ordered In0.5Al0.5As0.25Sb0.75 (space group No. 160) / PET-MAD-S 1.6 (machine-learned potential) / single-crystal elastic constant C44 20.70 GPa / νH 0.292 / empirical Vickers hardness estimate 3.580 GPa / aggregate compressional wave velocity VP 4.046 km/s / shear sound speed (polycrystalline) 2.193 km/s / elastic Debye temperature θD 233.2 K
VZrCSi (space group No. 164) / PET-OMAD-S (machine-learned potential) / single-crystal elastic constant C44 154.4 GPa / νH 0.234 / aggregate compressional wave velocity VP 7.522 km/s / shear sound speed (polycrystalline) 4.431 km/s / elastic Debye temperature θD 615.7 K
WRh3 (space group Pm-3m) / PBEsol / single-crystal elastic constant C44 208.5 GPa / orientationally averaged unscreened plasma frequency 5.322 eV / (ρλ)_avg over directions 8.663 10⁻¹⁶ Ω m² / νH 0.267 / aggregate compressional wave velocity VP 6.141 km/s / shear sound speed (polycrystalline) 3.464 km/s
InAl3As3Bi (space group P3m1) / PBEsol / single-crystal elastic constant C44 23.13 GPa / νH 0.296 / aggregate compressional wave velocity VP 4.356 km/s / shear sound speed (polycrystalline) 2.343 km/s / elastic Debye temperature θD 262.1 K
LaLiTe2 (space group No. 166) / SevenNet-l3i5 (machine-learned potential) / single-crystal elastic constant C44 5.49 GPa / νH 0.375 / aggregate compressional wave velocity VP 2.706 km/s / shear sound speed (polycrystalline) 1.209 km/s / elastic Debye temperature θD 129.0 K
Zn2AgAu2La (space group No. 164) / MACE-MPA-0 (machine-learned potential) / single-crystal elastic constant C44 22.35 GPa / νH 0.342 / aggregate compressional wave velocity VP 3.170 km/s / shear sound speed (polycrystalline) 1.552 km/s / elastic Debye temperature θD 189.0 K
InAgPdMg (space group No. 216) / PBEsol / single-crystal elastic constant C44 62.89 GPa / orientationally averaged unscreened plasma frequency 8.033 eV / (ρλ)_avg over directions 9.180 10⁻¹⁶ Ω m² / νH 0.361
CaMgGe2Al (space group No. 119) / MACE-MPA-0 (machine-learned potential) / single-crystal elastic constant C44 1.31 GPa / νH 0.412